| crystal | case | theory | result |
|---|---|---|---|
| water-solvated [SbF(OH)₂(H₂O)] complex | seesaw geometry, singlet state | B3LYP-D4/C-PCM with 12 explicit outer waters | d_avg(Sb–F) 2.081 Å; average Sb–O(hydroxide) bond length 2.011 Å; Sb–water bond distance (avg.) 2.451 Å; total number of HBs donated to the outer solvating waters 4; hydrogen-bond number N_HB (donor: outer waters, acceptor: solute) 4 |
| aqueous [SbF3(H2O)2] | roughly square pyramidal, singlet | B3LYP-D4/C-PCM with 12 explicit outer waters | d_avg(Sb–F) 2.037 Å; Sb–water bond distance (avg.) 2.438 Å; total number of HBs donated to the outer solvating waters 4; hydrogen-bond number N_HB (donor: outer waters, acceptor: solute) 2 |
| SbF₆⁻ (aq) | octahedral coordination, spin singlet | B3LYP-D4/C-PCM with 12 explicit outer waters | d_avg(Sb–F) 1.931 Å; total number of HBs donated to the outer solvating waters 0.00; hydrogen-bond number N_HB (donor: outer waters, acceptor: solute) 4 |
| SbF₃(OH)₂²⁻ ion in water solution | square pyramidal, singlet | B3LYP-D4/C-PCM with 12 explicit outer waters | d_avg(Sb–F) 2.371 Å; average Sb–O(hydroxide) bond length 2.040 Å; total number of HBs donated to the outer solvating waters 2; hydrogen-bond number N_HB (donor: outer waters, acceptor: solute) 11 |